CH2CH2CH2C* → CHCH2CH2C* + H* on Ir(111); rev-vdW-DF2 (remark: not checked against measurements); reaction energy at infinite separation of the adsorbed species: 0.05 eV
(CH3)2NNH2* → N(CH3)2* + NH2* on N/Ti-terminated TiN(100); optB88-vdW//rev-vdW-DF2 (remark: not checked against measurements); reaction energy at infinite separation of the adsorbed species: -1.46 eV